Simulation summary

HSE06 hybrid DFT predicts that CoSrSi6 (P4/mmm, No. 123) has a density of states within about 0.2 eV of the Fermi energy of 0.204 states/eV per atom.

DFT-LDA gives PtBr2ClI (C2/m, No. 12) a calculated E_gap of 0.29 eV.

r2SCAN meta-GGA gives BaNaP (P-62m, No. 189) a hole effective mass (harmonic mean over directions) of 0.365 m0.

r2SCAN meta-GGA gives B3N2P (Imm2, No. 44) ((100)-plane biaxial strain: +3.6%) an average volume per atom of 8.2 Å³ per atom.

HSE12s predicts that CrMoV2 (F-43m, No. 216) (remark: without LO-TO splitting) has a highest-frequency Γ mode without LO–TO splitting of 334 cm-1.

MACE-MPA-0+D3(BJ) (machine-learned potential) predicts that AlGaIn2As3P (Cm, No. 8) (remark: without LO-TO splitting) has a highest-frequency Γ mode without LO–TO splitting of 346 cm-1.

In experiments on unstrained Au3Cu (ordered L1_2, Pm-3m), the band gap is 0 eV (metallic, no gap). HISS predicts that Au3Cu (Pm-3m) (+3.6% shear strain between [110] and [001]) has a calculated E_gap of 0.00 eV.

r2SCAN+SOC predicts that GaZnPdBa (R3m, No. 160) has a density of states within about 0.2 eV of the Fermi energy of 0.492 states/eV per atom and an average Fermi velocity of 5.847 10⁵ m/s.